Calculated properties

Al substituting for In (Al_In) (site 2 of 5) in In5Ag9 [No. 156] (dopant: Al, 20%) was studied in r2SCAN, where its electronic density of states near the Fermi level (within about 0.4 eV) equals 0.303 states/eV per atom.
A neutral vacancy on the C sublattice (V_C) (next to 3 Mo and 3 Ta) in Mo2NbTaC2 [No. 156] (24-site supercell, all Δμ = 0 relative to the elemental phases) was studied in MS-B86bl (remark: doubtful: it includes the strain energy of another functional's geometry), where its E_form equals 2.37 eV.
AgNi7B4 [No. 74] (middle pair) was studied in HSE06, where its electronic density of states near the Fermi level (within about 0.4 eV) equals 0.359 states/eV per atom.
Within PBEsol, Bi substituting for Se (Bi_Se) (site 1 of 3) in Mo3WSe6Te2 [No. 8] (site fraction 1/12) (remark: doubtful: it includes the strain energy of another functional's geometry) is found to have a substitution energy of 2.16 eV.
Within DD-r²SCANH, Se substituting for vanadium (Se_V) in zircon VScO4 (site fraction 1/6) (remark: doubtful: the k-mesh, or the interpolation on it, may be too coarse) is found to have a net magnetic moment of the simulation cell (spin only) of 0.500 μB and a largest local magnetic moment (spin contribution) of 0.089 μB.
C [No. 191] was studied in SCC-DFTB+LJ (tight binding), where its computed HOMO-LUMO gap equals 0.000 eV.
A neutral vacancy on the Ir sublattice (V_Ir) in IrRuMo3W3 [No. 146] (32-atom simulation cell) was studied in HSE06, where its electronic density of states near the Fermi level (within about 0.4 eV) equals 0.757 states/eV per atom.
Within vdW-DF-cx, Pb substituting for Al (Pb_Al) (next to 6 Al, 4 Cu and 4 Rh) in Al3Cu2Rh [No. 123] (site fraction 1/12) is found to have an electronic density of states near the Fermi level (within about 0.4 eV) of 0.349 states/eV per atom.
Within MACE-MPA-0 (machine-learned potential), CuAg2Co [No. 156] is found to have an elastic stiffness constant C44 of 25.93 GPa and a Poisson's ratio (Voigt–Reuss–Hill average) of 0.354.
RhFeSrAs2 [No. 119] was studied in r2SCAN, where its atomic volume equals 19.1 Å^3/atom.
Ba substituting for K in K2SrCd2O4 [C2/m] (1 in 6) was studied in r2SCAN, where its substitution energy equals -1.71 eV.
As substituting for S (site 4 of 4) in a sheet of WMo4S4Se6 (25% As) was studied in WC (remark: doubtful), where its vacuum work function equals 5.65 eV.
Ga substituting for Al (Ga_Al) in AlCuCa [No. 157] (site fraction 1/9) was studied in r2SCAN, where its electronic density of states near the Fermi level (within about 0.4 eV) equals 0.495 states/eV per atom.
Cl substituting for S (Cl_S) (site 4 of 4) in Pt5S4Se3Te3 [No. 1] (site fraction 1/8) was studied in r²SCAN+D3(BJ), where its electronic density of states near the Fermi level (within about 0.4 eV) equals 0.270 states/eV per atom.
A neutral Li interstitial (Li_i) in KRb2OCl [No. 63] (30-site supercell, all Δμ = 0 relative to the elemental phases) was studied in r2SCAN, where its E_form equals 0.34 eV.
Within r2SCAN, the (100) surface of TiCu2 [Cmcm] (3.9 Å film) is found to have an average distance from each atom to its closest neighbor of 2.568 Å, a film thickness (nucleus to nucleus) of 2.690 Å and a smallest interatomic separation of 2.568 Å.